Calculations on C2H16Ga9N (space group P21, No. 4) with r2SCAN-L yield a calculated energy band gap of 1.96 eV.

With GAM, we obtain for Hf4CoNi3Ge4 (space group I-42m, No. 121) a mean density of states in a window of roughly ±0.4 eV centred on E_F of 0.625 states/eV per atom.

Calculations on LiLaO2 (space group R-3m, No. 166) with RPA@r2SCAN (remark: doubtful: it includes the strain energy of another functional's geometry) yield an enthalpy of formation of -2.78 eV/atom.

With WC, we obtain for MnSnGe (space group I4mm, No. 107) a net magnetization of 0.74 μ_B/atom.